crystal, symmetry, system, method, result
Mg5ZnSn6Sb12, I-4, -, DFT-r2SCAN, bulk elastic modulus 42 GPa
NaSrCa2Nb4O12, "Pmmn, #59", -, DFT-r2SCAN, ρ 5.07 g/cm^3; decomposition energy ΔE_d (compound minus competing phases) 22 meV atom⁻¹; energy of cohesion 6.35 eV per atom; total density of states (TDOS) at E_F 0.24 per eV per atom
Ca6CBi2, "Fm-3m, #225", temperature: 300, Boltzmann equation in PBEsol, "average phonon linewidth-to-frequency ratio at 300 K from the Boltzmann transport equation with PBEsol 2.39 %; interband tunnelling share of κ_lat at 300 K (Boltzmann equation, PBEsol functional) 6.82 %"
stannite Cu2ZnSiTe4, -, temperature: 300, DFT-r2SCAN, "phonon thermal conductivity κ_ph in the direction where it is highest, from the Boltzmann equation with r2SCAN at 300 K 9.22 W/mK; directionally averaged lattice thermal conductivity κ_l at 300 K for a monoisotopic composition (Peierls–Boltzmann equation, r2SCAN) 8.82 W/mK; four-phonon (4ph) share of scattering among the phonons responsible for heat transport at 300 K from the Peierls–Boltzmann equation in r2SCAN 15.3 %; phonon mean free path at which the normalized cumulative κ_L reaches 0.5 (BTE with r2SCAN, T = 300 K) 141.4 nm; lattice thermal conductivity κ_a at 300 K from r2SCAN BTE calculations 9.22 W/mK; κ_ph(300 K) parallel to b from the Peierls–Boltzmann equation at the r²SCAN level 9.22 W/mK"
β-mercury diiodate, -, -, an optimally tuned hybrid (PBE-based), tuned short-range Hartree–Fock exchange fraction 23.9 %; WF spread Ω for the orbital used to tune the hybrid 0.93 Å²
CsCuZnTe2, "I-4m2, #119", -, DFT-HSE06, ΔE_f -0.7 eV per atom
Rb2GaAlSn4, "Cc, #9", -, DFT-r2SCAN, modulus of elasticity in shear 28 GPa; Young's modulus E 67 GPa
Bi2Br5Cl, Pm, -, r2SCAN+rVV10, magnetization M 0.0 Bohr magnetons per atom